First-principles data

Calculations on an In atom (neighbours O at 2.09, 2.09, 2.21 and 2.27 Å; nearest metal In at 3.10 Å; 1.9 Å from the defect) with the most spin in its sphere at an O vacancy (charge +1; the missing O was bonded to 2 In and 1 Zn; nearest metals In at 1.9 Å, In at 2.2 Å, Zn at 2.5 Å, Ga at 3.4 Å and Ga at 3.6 Å) in amorphous InGaZnO4 with LAK on r2SCAN geometries (remark: a learned potential made the glass; this form is never the stable one in HSE06) yield a local s spin magnetization inside the PAW sphere of 0.124 electrons, a spin-up minus spin-down p occupancy of the atom's PAW sphere of 0.078 electrons and a local d spin magnetization in the PAW sphere of -0.001 electrons.
With LAK on r2SCAN geometries, we obtain for a Ga atom (neighbours O at 1.87, 1.88 and 1.90 Å; nearest metal Ga at 2.99 Å; 1.87 Å from the defect) with the most spin in its sphere at an O vacancy (charge +1; the missing O was bonded to 3 Ga; nearest metals Ga at 1.9 Å, Ga at 2.2 Å, Ga at 2.3 Å, Ga at 3.3 Å and Ga at 3.4 Å) in amorphous form of Ga2O3 (remark: a learned potential made the glass; this form is never the stable one in HSE06) a local s spin magnetization inside the PAW sphere of 0.161 electrons, a spin-up minus spin-down p occupancy of the atom's PAW sphere of 0.121 electrons and a local d spin magnetization in the PAW sphere of 0.004 electrons.